Computed values

- PtPb4 [P4/nbm], r2SCAN structure: HSE06 + Boltzmann transport with a constant relaxation time (remark: the same calculation in r2SCAN missed its lab check on Hall coefficients for a constant mean free path; the mean Hall coefficient's sign depends on the scattering that is assumed) low-field Hall coefficient R_0 for H ∥ a at T = 295 K 1.00 ×10⁻¹⁰ m³/C, low-field ordinary Hall coefficient R_H at 295 K for B ∥ c -2.66 ×10⁻¹⁰ m³/C, ordinary ⟨R_H⟩ (295 K, B → 0, orientation average) -0.218 ×10⁻¹⁰ m³/C
- P21/c ZrO2 with 6.25% Sr on the cation sublattice, 3.12% compensating vacancies on the O sublattice and sequential dopant filling of adjacent (010) cation planes (indexed in the polar cell), supercell of Zr30Sr2O62, σ_ij = 0 for all components: r2SCAN+rVV10 (remark: not checked against measurements) computed energy gap (counting any defect levels) 4.0 eV
- β-Si3N4(0001) facet functionalized with F at 6.0/nm² and NH at 6.0/nm², ligand transfer F* + Si(CH3)4 → CH3* + SiF(CH3)3, which hands CH3 to a top Si atom (originally bonded to 3 N and 1 F), lateral cell area of 1.50 nm²: r2SCAN+rVV10 (remark: this method missed its lab check on barriers; a lower path may exist) ΔE‡ relative to the adsorbed state 3.46 eV, ΔE_TS (relative to the separated reactants) 3.09 eV, barrier for the reverse step, starting from the adsorbed products 3.59 eV, overall barrier height with desorption, max(E_j − E_i) for state j after state i 3.46 eV
- organosilicate glass (SiCOH) with two methyl groups to three Si (modelled as Si27C18O45H54), reaction Si-O + H2O → Si-OH + H-O of one molecule with one Si-O bond, at one 1.61 Å bond picked for a low transition state, with the attacked Si bonded to 4 O, and the leaving O to 2 Si at an angle of 133° to the bond: rev-vdW-DF2 on r2SCAN+rVV10 geometries (remark: the same calculation in r2SCAN+rVV10 missed its lab check on reaction energies; the glass is a bond-switching model) energy change on reaction, starting from the free gas and the gas-free glass (negative when favoured) -0.08 eV
- elemental iron [Im-3m, No. 229], cleavage through a sheet of Sn on Fe sites in the (110) plane, Sn coverage 4.55 atoms nm⁻² or 1 per 4 primitive 1×1 cells, no net cell charge, cleavage through a 1.97 Å interlayer gap: DFT-PBEsol (remark: this method missed its lab check) change in relaxed work of separation per Sn atom (bulk-to-surface segregation energy, negative if embrittling) -2.54 eV, relative shift of the relaxed separation work from the pure-crystal value -31.4 %
- gas-phase abstraction Ru(EtCp)(dmpd) + CH3 → Ru(CH3C(CH2)CHC(CH2)CH2)(EtCp) + CH4, dmpd: 2,4-dimethylpentadienyl: transition-state theory with Eckart tunneling on ωB97M-V//ωB97X-D3(BJ) (remark: not checked against measurements) log10 k_HPL at 100 °C (k in cm³/molecule/s) -18.6, log10 k_HPL at 200 °C (k in cm³/molecule/s) -17.7, log10 k_HPL at 300 °C (k in cm³/molecule/s) -16.9, log10 k_HPL at 400 °C (k in cm³/molecule/s) -16.4
- atomic H adsorbed on chlorinated rutile TiO2(110), with 2.6 terminal Cl and 2.6 bridging Cl per nm², coverage 0.87 per nm²: rev-vdW-DF2//r2SCAN+rVV10 (remark: not checked against measurements; a self-trapped state could be lower; the gap nearly closes, so it's sensitive to the cell and method; depends on the slab's thickness) adsorption energy E_ads (negative = exothermic) -2.85 eV, adsorption energy with respect to 1/2 H2(g) -0.42 eV
- Ti_3/InP(110) (clean surface), lowest-energy configuration found, surface reaction allowed: r2SCAN+rVV10 (remark: may include a change of the surface itself; an atom lies within the surface; it reacts with the surface, and a lower structure may well be missing) shortest Ti-Ti internuclear distance in the cluster 2.88 Å, nearest-neighbour distance to surface P 2.32 Å, q_B(cluster) 4.08 e, Hirshfeld net spin population N↑ − N↓ of the cluster 0.0 μ_B, adhesion energy relative to the free cluster frozen in its supported geometry (positive = bound) 12.32 eV
- InGaZnO4 with an amorphous structure, O atom (bonded to 1 Ga and 2 Zn; 2.11 Å from the defect) at interstitial H (charge +1; as a hydroxyl; nearest metals Zn at 2.5 Å, Zn at 2.5 Å, In at 2.6 Å, Zn at 2.7 Å and Ga at 3.1 Å): DFT-r2SCAN (remark: such values missed their lab check; a learned potential made the glass; includes a lasting rearrangement of the glass; the sign means little, as η is near 1) ¹⁷O quadrupolar coupling constant C_Q -3.47 MHz, EFG tensor asymmetry 0.91
- Si(100)-(2×1), with one F on each dimer atom, etch step (*O)2(*SiF)SiF + F2(g) → (*O)2SiF2 + *SiF2 (F2 breaking the Si-Si dimer bond; O inserted in two of its back bonds), 1.18 nm² cell: r2SCAN+rVV10 ΔZPE of reaction, from isolated reactants to product 0.10 eV
- bulk crystalline LaF3 [P-3c1], etch reaction LaF3(s) + 2 CO(g) → LaF3(CO)2(g): r2SCAN+rVV10 net reaction energy per atom removed 3.92 eV
- perovskite-type SrTiO3/SrSnO3 superlattice with (001) interfaces, 1/1 periodicity in cation planes, mechanically free, P1 space group, pseudocubic axes chosen so that a ≤ b: DFT-PBEsol (remark: not checked against measurements; its symmetry isn't settled) a-axis lattice constant 3.951 Å, unit-cell dimension b 3.963 Å, unit-cell edge length c 3.989 Å, V_cell/Z 62.47 Å³, average bond angle at the anions bridging octahedra 164.2 °, maximum deviation from 90° of the angles between lattice vectors 0.3 °
- NiHf2 [I4/mcm, No. 140], r2SCAN lattice parameters and atomic positions: DFT-r2SCAN average Fermi velocity 2.42 ×10⁵ m/s
- MoCl* → Mo* + Cl* on Mo(321): optB88-vdW//rev-vdW-DF2 (remark: the same calculation in rev-vdW-DF2 missed its lab check) E_TS − E_IS, with the adsorbed reactant as initial state 0.22 eV
- one S-for-Si substitution 2.7 Å deep in IrSi(011) with Si termination, axis convention b < a < c: rev-vdW-DF2 (remark: this method missed its lab check on pure metals) E_sub (S from H2S(g) − H2(g), Si to Si(s)) 1.93 eV
- gas-phase dissociation Ti(NEt2)2 → Ti(NEt2) + NEt2: B2GP-PLYP-D3(BJ)//ωB97X-D3(BJ) (remark: not checked against measurements; a ground state's spin is unsure; an electronic state is unsure) bond dissociation energy D_0 3.65 eV